First-principles data

[DFT (LDA)] arsenic triiodide (AsI₃) (space group P3̄1m), two-dimensional crystal, 2 monolayers: conduction band minimum below the vacuum level = 4.32 eV
[vdW-DF2] GaAl₄Sb₅ (space group Imm2), (100) facet, film thickness 8.7 Å: conduction band minimum below the vacuum level = 3.90 eV
[DFT-PBEsol] diaspore (HAlO₂) (space group Pnma), (110) facet, film thickness 5.5 Å (remark: doubtful: the cells may differ in a second way, such as a distortion that only some of them made, so their differences needn't come from the stated change): conduction band minimum below the vacuum level = 3.60 eV
[DFT-PBEsol] tungsten ditelluride (WTe₂), Se_Te defect in a sheet, site fraction 1/24: conduction band minimum below the vacuum level = 3.56 eV
[DFT (LDA)] 3R-molybdenum disulfide (space group R3m), two-dimensional crystal, 3 monolayers (remark: doubtful): conduction band minimum below the vacuum level = 4.45 eV; vs experimental value: MoS2 (P63/mmc): electron affinity 4 eV
[PBE+D3(BJ)] PbSn₃O₄ (space group Pmm2), two-dimensional crystal, 2 monolayers (remark: doubtful): conduction band minimum below the vacuum level = 3.79 eV
[SCAN] wurtzite AlSb (space group P63mc), (10-10) surface, 3.8 Å film: conduction band minimum below the vacuum level = 3.35 eV; vs experimental value: AlSb (F-43m): electron affinity 3.64 eV
[DFT-r2SCAN] Ba2PCl (space group R-3m), (11-20) surface, 4.6 Å film: conduction band minimum below the vacuum level = 1.36 eV
[WC] zinc-blende SiGe, (110) facet, d_slab = 15.9 Å, hydrogen termination: conduction band minimum below the vacuum level = 3.51 eV
[DFT (LDA)] lead selenide (PbSe), (110) slab, ~15 Å thick, outermost Pb replaced by Cd: conduction band minimum below the vacuum level = 4.98 eV
[rSCAN] Sb₂Cl₃I₃ (space group P31m), two-dimensional crystal, 2 monolayers (remark: doubtful): conduction band minimum below the vacuum level = 5.20 eV
[HSE06@PBE] orthorhombic lead chloride, (010) facet, film thickness 9.0 Å: conduction band minimum below the vacuum level = 3.28 eV